Calculated properties

Within r²SCAN, TiBe2C2 [I4/mmm] is found to have a shear modulus G of 182 GPa and an elastic modulus of 435 GPa.